PBEsol run on Ti2NbCo6Ni3 [R3m] finished: E_form = -0.32 eV/atom